Within ωB97X-V, the product complex (PC) for the ligand exchange MoF5(g) + Al(CH3)2Cl(g) → MoClF4(g) + Al(CH3)2F(g) (doublet) is found to have a bond length d_F–Al of the additional bond between the two reacting species of 1.85 Å, a F-Al Mayer bond order (extra bond between the reactants) of 0.53, an overall charge on the first reactant's atoms by Hirshfeld (stockholder) partitioning of -0.03 e and a total spin population on the atoms of the first reactant of 0.90.